RPBE gives a dangling bond on an N atom bonded to two Si and one Ga, near Si3N4/polar-GaN interfaces (1.3 Å into the amorphous Si3N4 from interface 1, the Ga face, (0001), of GaN against Si3N4, total charge 0, reaction: N• + H2 → N-H + H) (remark: one path at one site in one model; the start was held apart, and is no minimum; the H2 is bound to the site; the released atom ends up bonded, not free; a doubtful saddle; no saddle lies above both ends; not checked against measurements) an ETS − EIS of 0.00 eV.

PBE0-D3(BJ)//ωB97X-D3(BJ) gives the dissociation of gaseous Hf(SiH3)4 into Hf(SiH3)3 and SiH3 (remark: not checked against measurements) a D_0 of 2.55 eV.

r2SCAN-D4//ωB97X-D3(BJ) predicts that gas-phase negative ion formation via e⁻ + OsOF → OsF + O⁻ (remark: not checked against measurements; includes a large, rough spin-orbit shift) has a thermodynamic threshold (T = 0 K) of 4.46 eV.

RPBE//rev-vdW-DF2 gives the reaction W(C6H6)* → W* + C6H6* on Si-terminated tetragonal WSi2(112) (remark: only an estimate, as no saddle converged) an activation energy from the adsorbed reactant of 1.85 eV.